- GaN (wurtzite), Gd content 8.33% of cation sites, (0001)-oriented film at -2% biaxial strain, single Ga44Gd4N48 special quasirandom structure: r²SCAN+rVV10 mean Bader charge of Ga 1.66 e, mean Bader charge of Gd 1.89 e, mean Bader charge of N -1.68 e
- Li/Zr co-substituted GaN in the layered hexagonal phase, kept flat, with cation-site fractions of 4.17% and 8.33%, respectively, zero stress, one Ga42Zr4Li2N48 special quasirandom structure (SQS): r²SCAN+rVV10 mean Bader charge of Ga 1.69 e, mean Bader charge of Zr 2.33 e, mean Bader charge of Li 0.88 e, mean Bader charge of N -1.71 e
- ZrO2:Ga,F (P21/c monoclinic) with 12.5% cation-site Ga and 6.25% anion-site F, zero stress, one Zr28Ga4O60F4 special quasirandom structure (SQS): r²SCAN+rVV10 mean Bader charge of Ga 2.02 e, mean Bader charge of Zr 2.69 e, mean Bader charge of O -1.34 e, mean Bader charge of F -0.79 e
- wurtzite GaN with Ca on 16.7% of the cation sites and Si on 16.7% of the cation sites, stress-free, one quasi-random Ga32Ca8Si8N48 cell: r²SCAN+rVV10 mean Bader charge of Ga 1.64 e, mean Bader charge of Ca 1.45 e, mean Bader charge of Si 3.12 e, mean Bader charge of N -1.86 e
- GaN (wurtzite), Lu content 25% of cation sites, zero stress, one Ga36Lu12N48 special quasirandom structure (SQS): r²SCAN+rVV10 mean Bader charge of Ga 1.64 e, mean Bader charge of Lu 1.95 e, mean Bader charge of N -1.72 e
- GaN (wurtzite), Y content 16.7% of cation sites, (0001)-oriented film at -1% biaxial strain, single Ga40Y8N48 special quasirandom structure: r²SCAN+rVV10 mean Bader charge of Ga 1.64 e, mean Bader charge of Y 1.99 e, mean Bader charge of N -1.70 e
- GaN with 4.17% cation-site Lu doping in the layered-hexagonal (h-BN-type) phase, layers held planar, zero stress, one Ga46Lu2N48 special quasirandom structure (SQS): r²SCAN+rVV10 mean Bader charge of Ga 1.70 e, mean Bader charge of Lu 1.96 e, mean Bader charge of N -1.71 e
- wurtzite GaN co-doped with Mg on 4.17% of cation sites and O on 4.17% of anion sites, zero stress, one Ga46Mg2N46O2 special quasirandom structure (SQS): r²SCAN+rVV10 mean Bader charge of Ga 1.67 e, mean Bader charge of Mg 1.70 e, mean Bader charge of N -1.68 e, mean Bader charge of O -1.42 e
- GaN (wurtzite), Sc content 8.33% of cation sites, (0001)-oriented film at -1% biaxial strain, single Ga44Sc4N48 special quasirandom structure: r²SCAN+rVV10 mean Bader charge of Ga 1.66 e, mean Bader charge of Sc 1.89 e, mean Bader charge of N -1.68 e
- layered hexagonal (held flat) GaN with Sc on 41.7% of the cation sites, stress-free, one quasi-random Ga28Sc20N48 cell: r²SCAN+rVV10 mean Bader charge of Ga 1.67 e, mean Bader charge of Sc 1.90 e, mean Bader charge of N -1.76 e
- Zn and Ti co-doped wurtzite GaN (16.7% and 16.7% of cation sites, respectively), (0001)-oriented film at 0% biaxial strain, single Ga32Zn8Ti8N48 special quasirandom structure: r²SCAN+rVV10 mean Bader charge of Ga 1.66 e, mean Bader charge of Zn 1.12 e, mean Bader charge of Ti 2.04 e, mean Bader charge of N -1.64 e
- GaN (wurtzite), B content 2.08% of cation sites, zero stress, one Ga47BN48 special quasirandom structure (SQS): r²SCAN+rVV10 mean Bader charge of Ga 1.67 e, mean Bader charge of B 2.20 e, mean Bader charge of N -1.68 e
- gallium-doped Hf0.5Zr0.5O2 in the polar Pca2_1 phase, Ga on 6.25% of cation sites with compensating V_O on 1.56% of O sites, in-plane lattice fixed to the polar phase's (111) plane at +1% biaxial strain, most stable orientation of this phase, one Hf15Zr15Ga2O63 special quasirandom structure: r²SCAN+rVV10 mean Bader charge of Ga 2.00 e, mean Bader charge of Hf 2.73 e, mean Bader charge of Zr 2.69 e, mean Bader charge of O -1.35 e
- GaN with 8.33% cation-site Lu doping in the layered-hexagonal (h-BN-type) phase, layers held planar, lattice-matched in plane to wurtzite (0001), biaxially strained by -2%, one SQS supercell (Ga44Lu4N48): r²SCAN+rVV10 mean Bader charge of Ga 1.65 e, mean Bader charge of Lu 1.99 e, mean Bader charge of N -1.68 e
- GaN (wurtzite), In content 8.33% of cation sites, (0001)-oriented film at -2% biaxial strain, single Ga44In4N48 special quasirandom structure: r²SCAN+rVV10 mean Bader charge of Ga 1.67 e, mean Bader charge of In 1.58 e, mean Bader charge of N -1.66 e
- GaN with 8.33% cation-site Dy doping in the layered-hexagonal (h-BN-type) phase, layers held planar, zero stress, one Ga44Dy4N48 special quasirandom structure (SQS): r²SCAN+rVV10 mean Bader charge of Ga 1.69 e, mean Bader charge of Dy 1.91 e, mean Bader charge of N -1.71 e